| compound | space group | theory | result |
|---|---|---|---|
| MnAgZn3 | #63 | DFT (r2SCAN) | ρ × λ (worst axis) 33.6 ×10⁻¹⁶ Ω m² |
| MgAg5Zn6 | #71 | DFT (r2SCAN) | R at λ = 450 nm 72 %; R at λ = 550 nm 72 %; R at λ = 633 nm 74 %; R at λ = 650 nm 74 % |
| NaFe3Br9 | #9 | r2SCAN+U+rVV10 | NN Fe–Br separation 2.30 Å; NN Na–Br separation 2.86 Å |
| La6Te3SeS2 | C2/m | r2SCAN+rVV10 | average Bader charge of La 1.50 e; average Bader charge of Te -1.37 e; average Bader charge of Se -1.56 e; average Bader charge of S -1.66 e |
| Sc6Ni2In | #71 | DFT (r2SCAN) | electron occupation of the 3d subshell per scandium atom 1.8; scandium 3d band centre (filled states only, Fermi level at zero) -1.37 eV; electron occupation of the 3d subshell per nickel atom 8.9; nickel 3d band centre (filled states only, Fermi level at zero) -2.27 eV; electron occupation of the 5s subshell per indium atom 1.3; indium 5s band centre (filled states only, Fermi level at zero) -5.92 eV |
| BaPt2ZnIn | I-4m2 | DFT (r2SCAN) | lightness in the CIE L*a*b* color space 74; a* 6; CIE b* -1; C* (CIELAB color) 6 |
| BaMgAu2 | Pnma | DFT (r2SCAN) | Ba-5d N(EF) per eV per Ba atom 0.74; Au-5d N(EF) per eV per Au atom 0.047 |
| Fr2KTlBr6 | #225 | hybrid DFT (HSE06) | calculated electronic band gap 2.58 eV |
| TbPaGe2O8 | #119 | DFT (r2SCAN) | electron density-of-states effective mass 30 m_0; CB effective density of states at 300 K 4.1e+21 cm^-3; energy separation between the two lowest conduction bands 0.00 eV; effective mass of holes 1.8 m_0; effective hole mass for density of states calculations 10 m_0; Nv at 300 K 8.1e+20 cm^-3 |
| SrCa2SbO6 | R-3 | DFT (r2SCAN) | E_form -2.44 eV per atom |
| HfCoNiPt | #47 | DFT (r2SCAN) | fractional change in magnetic moment per fractional change in volume 1.53; bulk modulus 209 GPa |
| C7H6Br2N4Zn | #14 | r2SCAN+rVV10 | mean Bader atomic volume of zinc 12.8 Å3; mean Bader atomic volume of carbon 9.9 Å3; mean Bader atomic volume of nitrogen 13.2 Å3; mean Bader atomic volume of hydrogen 6.0 Å3; mean Bader atomic volume of bromine 40.4 Å3 |
| Cs2KPa3S8 | Cm | r2SCAN+rVV10 | E_form -1.74 eV per atom |
| Pd2ZrGe | #63 | DFT (r2SCAN) | Pd-4d N(EF) per eV per Pd atom 0.34; Zr-4d N(EF) per eV per Zr atom 1.00; Ge-4s N(EF) per eV per Ge atom 0.018; Ge-4p N(EF) per eV per Ge atom 0.52 |
| Fe10O9F11 | Pm | r2SCAN+U shifted to the HSE06 gap | calculated absorption onset relative to the band gap 0.05 eV; photon energy at which the direct absorption coefficient reaches 10 μm⁻¹ 3.34 eV; direct contribution to the absorption coefficient at 589 nm 0.043 per μm; ideal solar cell efficiency for a 0.5 μm thick absorber with direct absorption only 9.6 % |
| BaCaMgSn2 | #119 | DFT (r2SCAN) | 400–700 nm absorption cross section per volume of a sphere in water in the small-particle limit 13 μm²/μm³; 700–1350 nm absorption cross section per volume of a sphere in water in the small-particle limit 4.3 μm²/μm³ |